Computed values

ScRhZn<sub>4</sub> (F-43m, #216), -1.2% [001] uniaxial strain
functional: r2SCAN
elastic strain energy: 1.436 meV per atom
σ (uniaxial, tension positive): -2.692 GPa

delafossite LaCuO<sub>2</sub>, -1.2% (0001) biaxial strain
functional: SCAN+rVV10
elastic strain energy: 3.247 meV per atom
avg. in-plane stress (+ = tension): -2.385 GPa

Al<sub>2</sub>BP<sub>3</sub> (I-4m2, #119), shear strain of +6.75% between the [110] and [001] directions
functional: r2SCAN
elastic strain energy: 19.38 meV per atom
shear stress: 5.294 GPa

4H-ZnS, -1% [11-20] uniaxial strain
functional: Stillinger-Weber (force field)
elastic strain energy: 0.434 meV per atom
σ (uniaxial, tension positive): -0.710 GPa

CdSnS<sub>2</sub> (C2/m, #12), -2.4% (001) biaxial strain
functional: CHGNet 0.3.0 (machine-learned potential)
elastic strain energy: 3.084 meV per atom
avg. in-plane stress (+ = tension): -0.873 GPa

CdHg2ZnTe4 (P-4m2), +2% biaxial strain in the (110) plane
functional: PBEsol
elastic strain energy: 3.273 meV per atom
avg. in-plane stress (+ = tension): 0.819 GPa

SrHfO<sub>3</sub> (Cmcm, #63), +3% (010) biaxial strain
functional: optPBE-vdW
elastic strain energy: 21.55 meV per atom
avg. in-plane stress (+ = tension): 8.355 GPa

α-Ti (P63/mmc), +3.6% shear strain between [0001] and [11-20]
functional: GFN1-xTB (tight binding)
elastic strain energy: 3.410 meV per atom
shear stress: 1.657 GPa

ZnTiF6 (Fm-3m), +1.5% biaxial strain in the (001) plane
functional: MS-PBEl
elastic strain energy: 3.237 meV per atom
avg. in-plane stress (+ = tension): 2.443 GPa

CdCN<sub>2</sub> (R-3m, #166), shear strain of +4.5% between the [0001] and [11-20] directions
functional: N12
elastic strain energy: 1.427 meV per atom
shear stress: 0.760 GPa

KLiCu<sub>2</sub>Br<sub>4</sub> (I222, #23), +1% [010] uniaxial strain
functional: r2SCAN
elastic strain energy: 0.122 meV per atom
σ (uniaxial, tension positive): 0.139 GPa

Sr<sub>6</sub>AlFeO<sub>2</sub> (Fm-3m, #225), -1.5% [111] uniaxial strain
functional: MACE-MPA-0 (machine-learned potential)
elastic strain energy: 1.492 meV per atom
σ (uniaxial, tension positive): -1.128 GPa

InGaTe<sub>2</sub> (P3m1, #156), -2.4% (0001) biaxial strain
functional: PET-OMat-S+D3(BJ) (machine-learned potential)
elastic strain energy: 8.795 meV per atom
avg. in-plane stress (+ = tension): -1.882 GPa

Mg<sub>3</sub>Zn<sub>2</sub>O<sub>5</sub> (I4/mmm, #139), shear strain of +1.8% between the [001] and [100] directions
functional: rigid-ion Morse (force field)
elastic strain energy: 1.055 meV per atom
shear stress: 2.012 GPa

Si<sub>2</sub>S<sub>3</sub>O (C2, #5), +1% (010) biaxial strain
functional: PET-OMAD-S (machine-learned potential)
elastic strain energy: 0.981 meV per atom
avg. in-plane stress (+ = tension): 0.783 GPa

KAuC<sub>2</sub> (P4<sub>2</sub>/mmc, #131), -1.2% (001) biaxial strain
functional: WC
elastic strain energy: 5.519 meV per atom
avg. in-plane stress (+ = tension): -2.971 GPa

Al<sub>2</sub>O<sub>3</sub> (R3m, #160), +1.2% (10-10) biaxial strain
functional: rigid-ion Morse (force field)
elastic strain energy: 2.272 meV per atom
avg. in-plane stress (+ = tension): 3.419 GPa

CaMg<sub>2</sub>Sb<sub>2</sub> (P-3m1, #164), +3% (0001) biaxial strain
functional: LDA
elastic strain energy: 13.74 meV per atom
avg. in-plane stress (+ = tension): 2.805 GPa

K<sub>4</sub>InI<sub>3</sub>Br<sub>2</sub> (C2/m, #12), +3% [010] uniaxial strain
functional: r2SCAN+D4
elastic strain energy: 3.659 meV per atom
σ (uniaxial, tension positive): 0.895 GPa

InBiTa<sub>2</sub>O<sub>8</sub> (P-1, #2), under biaxial strain of +1.6% in the (001) plane, other dimensions fixed
functional: r2SCAN
elastic strain energy: 6.733 meV per atom
avg. in-plane stress (+ = tension): 5.036 GPa

Cs<sub>2</sub>RbRhF<sub>6</sub> (R-3, #148), shear strain of +2.25% between the [11-20] and [0001] directions
functional: r2SCAN
remark: doubtful: this method may have relaxed the cell to another structure than the given one
elastic strain energy: 0.770 meV per atom
shear stress: 0.569 GPa

Cd<sub>4</sub>HgS<sub>4</sub>Te (Imm2, #44), under biaxial strain of +2% in the (001) plane, other dimensions fixed
functional: r2SCAN
elastic strain energy: 7.785 meV per atom
avg. in-plane stress (+ = tension): 2.180 GPa

ScGaAlN3 (Imm2), -1% biaxial strain in the (001) plane
functional: MACE-MPA-0 (machine-learned potential)
elastic strain energy: 2.979 meV per atom
avg. in-plane stress (+ = tension): -4.844 GPa

ScAlCO (P6<sub>3</sub>mc, #186), +1.6% [1-100] uniaxial strain
functional: PET-MAD-S 1.6 (machine-learned potential)
elastic strain energy: 2.758 meV per atom
σ (uniaxial, tension positive): 4.634 GPa

YRh<sub>2</sub>NiB (P4/mmm, #123), +2% [100] uniaxial strain
functional: PET-MAD-S 1.6 (machine-learned potential)
elastic strain energy: 4.229 meV per atom
σ (uniaxial, tension positive): 4.776 GPa

B3 MgSe, -0.8% (001) biaxial strain
functional: PBEsol
elastic strain energy: 0.450 meV per atom
avg. in-plane stress (+ = tension): -0.336 GPa

Ba2GaAl (R3m), +3% biaxial strain in the (0001) plane
functional: PET-OMat-S (machine-learned potential)
elastic strain energy: 11.65 meV per atom
avg. in-plane stress (+ = tension): 1.442 GPa

NaLiTa<sub>2</sub>S<sub>4</sub> (P-3m1, #164), -1.5% (0001) biaxial strain
functional: PBEsol
elastic strain energy: 5.635 meV per atom
avg. in-plane stress (+ = tension): -3.550 GPa

GaGeO<sub>3</sub> (P-31m, #162), uniaxial ε_[11-20] = -3.6%, ε<sub>⊥</sub> = 0
functional: PBEsol
elastic strain energy: 14.03 meV per atom
σ (uniaxial, tension positive): -10.19 GPa

PbSnSe2 (P4/mmm), +0.8% biaxial strain in the (001) plane
functional: r2SCAN+SOC
elastic strain energy: 1.495 meV per atom
avg. in-plane stress (+ = tension): 1.079 GPa

CaLaRu2Sn2 (P4mm), +4.5% biaxial strain in the (001) plane
functional: MACE-MPA-0 (machine-learned potential)
elastic strain energy: 39.05 meV per atom
avg. in-plane stress (+ = tension): 5.470 GPa

KTlI<sub>2</sub> (R3m, #160), +3% [11-20] uniaxial strain
functional: r2SCAN+SOC
elastic strain energy: 1.194 meV per atom
σ (uniaxial, tension positive): 0.287 GPa